Crystal; Space group; Theory; Cell volume per atom [Å³/atom]
Mo2TaC2; R-3m; HSE06; 12